DFT results

At the r²SCAN level, La$_{2}$ScIn (space group P4/mmm, No. 123) shows an average Bader volume of La of 28.9 Å³, an average Bader volume of Sc of 19.6 Å³ and an average Bader volume of In of 40.6 Å³.
According to r²SCAN, Sr$_{2}$Au$_{3}$Al (space group Pmm2, No. 25) has an average Bader volume of Sr of 19.1 Å³, an average Bader volume of Au of 33.0 Å³ and an average Bader volume of Al of 16.1 Å³.
According to r2SCAN+rVV10, Fr$_{2}$LiSbBr$_{6}$ (space group Fm$\bar{3}$m, No. 225) has an average Bader volume of Fr of 42.4 Å³, an average Bader volume of Li of 4.0 Å³, an average Bader volume of Sb of 19.7 Å³ and an average Bader volume of Br of 38.1 Å³.
At the r2SCAN+rVV10 level, Cs$_{2}$NaRhBr$_{6}$ (space group P$\bar{3}$m1, No. 164) shows an average Bader volume of Cs of 38.8 Å³, an average Bader volume of Na of 8.6 Å³, an average Bader volume of Rh of 14.7 Å³ and an average Bader volume of Br of 36.4 Å³.
At the r²SCAN level, Ag$_{13}$Al$_{5}$ (space group Pm, No. 6) shows an average Bader volume of Ag of 18.6 Å³ and an average Bader volume of Al of 11.4 Å³.
At the r²SCAN level, NiRhZn$_{4}$ (space group C2/m, No. 12) shows an average Bader volume of Ni of 12.8 Å³, an average Bader volume of Rh of 17.1 Å³ and an average Bader volume of Zn of 11.9 Å³.
At the r²SCAN level, Ca2Zn5Ge (space group Cmcm) shows an average Bader volume of Ca of 14.1 Å³, an average Bader volume of Zn of 19.0 Å³ and an average Bader volume of Ge of 30.4 Å³.
According to r²SCAN, Er$_{5}$Pd$_{2}$In$_{4}$ (space group Pbam, No. 55) has an average Bader volume of Er of 17.6 Å³, an average Bader volume of Pd of 24.9 Å³ and an average Bader volume of In of 30.3 Å³.
According to r²SCAN, BaMn$_{2}$Ge$_{2}$ (space group I4/mmm, No. 139) has an average Bader volume of Ba of 25.5 Å³, an average Bader volume of Mn of 15.8 Å³ and an average Bader volume of Ge of 26.3 Å³.
According to r2SCAN+rVV10, KCuGa$_{2}$Cl$_{8}$ (space group P$\bar{3}$, No. 147) has an average Bader volume of K of 23.1 Å³, an average Bader volume of Cu of 12.0 Å³, an average Bader volume of Ga of 11.0 Å³ and an average Bader volume of Cl of 29.4 Å³.
According to r²SCAN, FeRh9Zn2 (space group P4/mmm) has an average Bader volume of Fe of 9.8 Å³, an average Bader volume of Rh of 14.8 Å³ and an average Bader volume of Zn of 10.2 Å³.
According to r2SCAN+rVV10, Cs$_{3}$Sn$_{2}$Cl$_{7}$ (space group I4/mmm, No. 139) has an average Bader volume of Cs of 40.7 Å³, an average Bader volume of Sn of 20.6 Å³ and an average Bader volume of Cl of 35.2 Å³.
According to r2SCAN+rVV10, C$_{18}$H$_{20}$CoN$_{4}$O$_{6}$ (space group P$\bar{1}$, No. 2) has an average Bader volume of N of 13.1 Å³, an average Bader volume of H of 5.2 Å³, an average Bader volume of Co of 9.2 Å³, an average Bader volume of C of 9.6 Å³ and an average Bader volume of O of 15.6 Å³.
According to r²SCAN, HfRh3B (space group Pm-3m) has an average Bader volume of Hf of 13.0 Å³, an average Bader volume of Rh of 16.6 Å³ and an average Bader volume of B of 5.9 Å³.
According to r2SCAN+rVV10, C$_{16}$H$_{17}$N$_{3}$O$_{3}$ (space group P$\bar{1}$, No. 2) has an average Bader volume of C of 10.7 Å³, an average Bader volume of H of 6.6 Å³, an average Bader volume of O of 15.9 Å³ and an average Bader volume of N of 9.6 Å³.
At the r²SCAN level, Ca$_{3}$La$_{2}$Ir$_{3}$O$_{14}$ (space group C2/m, No. 12) shows an average Bader volume of Ca of 11.6 Å³, an average Bader volume of La of 18.0 Å³, an average Bader volume of Ir of 11.4 Å³ and an average Bader volume of O of 13.3 Å³.